Simulation summary

AlB2-type MgB2, nickel-for-magnesium substitution (Ni_Mg), substituted fraction x = 1/8 / OFR2 / substitutional energy: 0.74 eV
ordered In0.6Ga0.4Sb (F222), germanium-for-antimony substitution (Ge_Sb) (site 3 of 3), substituted fraction x = 1/15 / r²SCAN / substitutional energy: 0.85 eV
Hf2TaRu (P4/mmm), zirconium-for-hafnium substitution (Zr_Hf), substituted fraction x = 1/16 / mBEEF (remark: doubtful: it includes the strain energy of another functional's geometry) / substitutional energy: 0.16 eV
La2Pd4Ga3Si (C222), Zn substituting for Ga (4-fold site), 1 in 9 / r²SCAN / substitutional energy: 0.35 eV
layered LiNbO2, cadmium-for-niobium substitution (Cd_Nb), substituted fraction x = 1/8 / SCAN+rVV10 (remark: doubtful: it includes the strain energy of another functional's geometry) / substitutional energy: 6.34 eV
YRhAl4Ge2 (R-3m), nickel-for-rhodium substitution (Ni_Rh), substituted fraction x = 1/4 / HSE (remark: doubtful) / substitutional energy: 1.17 eV
Ti9In3O2 (P-3m1), zirconium-for-titanium substitution (Zr_Ti) (13-fold site), substituted fraction x = 1/18 / HSE / substitutional energy: 0.10 eV
TaSn3S4Se4 (Pm), As substituting for Se (site 1 of 3), 1 in 8 / r2SCAN+D3(BJ) / substitutional energy: 1.07 eV
Au3Al2 (Pnma), indium-for-gold substitution (In_Au) (next to 6 Al and 4 Au), substituted fraction x = 1/24 / GGA-PBEsol / substitutional energy: 1.44 eV
MgPbSSe (P-6m2), Sb substituting for S (next to 6 Mg), 1 in 8 / r²SCAN / substitutional energy: 3.16 eV
WNi9Sn2 (P4/mmm), zinc-for-tin substitution (Zn_Sn), substituted fraction x = 1/8 / BEEF-vdW (remark: doubtful: it includes the strain energy of another functional's geometry) / substitutional energy: -0.29 eV
CsLaTe2 (R3m), arsenic-for-tellurium substitution (As_Te) (site 1 of 2), substituted fraction x = 1/14 / r²SCAN / substitutional energy: 2.40 eV